Within HISS, an O vacancy occupied by a single H atom in amorphous Al-Sn-Zn-O (Al:Sn:Zn = 1:2:4) (mean over sites, Fermi level at the conduction band minimum, against ½O₂ and ½H₂) (remark: a learned potential made the glass; not checked against measurements) is found to have an E_f (q = +1) of 3.55 eV.

Within optB88-vdW//rev-vdW-DF2, cyclo[C(CH₂CH₃)(SiI)CHCHCHCH](ads) on CoSi₂(110), Co/Si-terminated (remark: the same calculation in rev-vdW-DF2 missed its lab check) is found to have an E_form using CH₄, SiH₄, HI and H₂ gases as references of 4.55 eV.

the OH/Rh(100) adsorption system was studied in RPBE//rev-vdW-DF2 (remark: the same calculation in rev-vdW-DF2 missed its lab check), where its formation energy relative to H₂O(g) and H₂(g) equals 0.13 eV.

O vacancy close to the GaAs(110)/HfO₂ interface (0.8 Å into the amorphous HfO2 from interface 1, the upper (110) face of GaAs against HfO2, at a site bonded to 1 Ga + 2 Hf, Fermi level at the VBM of GaAs, against O2 molecules) was studied in HSE06 (remark: one site in one model; not checked against measurements), where its E_f (q = +1) equals 5.31 eV and its E_f (q = 0) equals 5.03 eV.